Simulation summary

PbCd$_{2}$O$_{4}$ in Pbam, #55 | r2SCAN meta-GGA | atomic volume 13.4 Å^3/atom
SrLa$_{12}$Sn$_{2}$TcO$_{24}$ in R3, #146 | r2SCAN meta-GGA | atomic volume 17.4 Å^3/atom
RbAg$_{2}$Se$_{2}$ in P4/mmm, #123, (001)-oriented surface, slab: large | r2SCAN meta-GGA | COOH adsorption energy (r2SCAN) -0.50 eV
Ba$_{2}$La$_{5}$As$_{4}$S$_{3}$ in I4/mmm, #139, compare: mixture | LDA against the same mixture relaxed again | E(compound) − E(competing-phase mixture) in DFT-LDA 34 meV per atom
BaSr$_{4}$O$_{5}$ in I4/m, #87 | HSE06 hybrid DFT | computed energy gap 4.05 eV
B$_{3}$AsP$_{2}$ in Cmc2$_{1}$, #36 | r2SCAN meta-GGA | density ρ 3.81 g/cc | energy above the lowest-energy combination of other phases 24 meV per atom | cohesive energy 5.04 eV per atom
Cd$_{2}$InTaO$_{6}$ in R3, #146, spin polarisation off | r2SCAN meta-GGA | density ρ 8.15 g/cc | cohesive energy 5.03 eV per atom
ZrSnTe in P4/nmm | r2SCAN meta-GGA | mean specific surface energy of the Wulff polyhedron 0.58 J/m² | Wulff area ratio A$_{hkl}$/A$_{total}$ for the dominant form 44 % | equilibrium morphology flatness 1.96 | elongation of the Wulff polyhedron 1 | Wadell sphericity of the Wulff polyhedron 0.84 | 5 nm particle formation energy -0.655 eV per atom
Fe$_{3}$Ga$_{2}$ in I4/mmm, #139, (110)-oriented surface, slab: large | RPBE | E$_{ad}$ of O using RPBE 0.14 eV
NdCoSi in P4/nmm | r2SCAN+rVV10 | enthalpy of formation -0.66 eV per atom
CsTi$_{6}$O$_{6}$N$_{3}$ in P-31m, #162 | r2SCAN meta-GGA | mean specific surface energy of the Wulff polyhedron 0.56 J/m² | Wulff area ratio A$_{hkl}$/A$_{total}$ for the dominant form 54 % | equilibrium morphology flatness 2.72 | elongation of the Wulff polyhedron 1 | Wadell sphericity of the Wulff polyhedron 0.75 | 5 nm particle formation energy -2.576 eV per atom
Cs$_{3}$SbO in P-4m2, #115 | r2SCAN meta-GGA | density ρ 4.37 g/cc | energy above the lowest-energy combination of other phases 78 meV per atom | cohesive energy 2.46 eV per atom
Lu6Y4Te15 in C2/m | r2SCAN+D4 | energy to create one tellurium vacancy on a crystal facet 3.70 eV
Hf$_{2}$ReIr in Fm-3m, #225 | r2SCAN meta-GGA | G 117 GPa | Young's modulus E 299 GPa
ZrVGe in P4/nmm | r2SCAN meta-GGA | maximum on-site magnetic moment 0.94 μB | volume magnetization μ$_{0M}$ 0.00 T | abs((N_↑ − N_↓)/(N_↑ + N_↓)) at E$_{F}$ 0.00 % | energy of the lowest non-ferromagnetic order relative to the ferromagnetic state -14 meV per magnetic atom
Na$_{2}$HfGeO$_{5}$ in Cmc2$_{1}$, #36, Na vacancy (V$_{Na}$) | r2SCAN+rVV10, against HSE06's band edges | energy of the defect's acceptor level (E$_{VBM}$ = 0) 1.29 eV | ionisation energy of the defect's deepest level with respect to the closer band edge 1.29 eV
TmNb$_{3}$MoS$_{8}$ in Cmcm, #63 | r2SCAN meta-GGA | G 53 GPa | Young's modulus E 132 GPa
CsRu$_{2}$Sb$_{2}$ in I4/mmm, #139 | r2SCAN meta-GGA | total magnetic moment per atom 0.00 μB per atom
Mg$_{4}$Ti$_{3}$O$_{10}$ in C2, #5 | HSE06 hybrid DFT | computed energy gap 4.85 eV
InRhO3 in Pnma | r2SCAN meta-GGA | density ρ 8.00 g/cc | energy above the lowest-energy combination of other phases 47 meV per atom | cohesive energy 4.60 eV per atom
Ba$_{2}$CdHfO$_{5}$ in Pnma, #62 | r2SCAN meta-GGA | total magnetic moment per atom 0.00 μB per atom
Cs$_{9}$SbTe$_{3}$ in Pm-3m, #221, neutral Cs vacancy (V$_{Cs}$), in the cesium-rich limit | r2SCAN+rVV10 | E$_{f}$ 0.50 eV
Cs$_{6}$Ga$_{12}$Ge$_{13}$Si$_{4}$Sb$_{5}$ in F-43m, #216, (100)-oriented surface | r2SCAN+rVV10 (remark: perhaps lowered by a distortion) | surface energy σ 0.65 J/m²
Nb7S12F in R3 | r2SCAN+rVV10 | bulk elastic modulus 68 GPa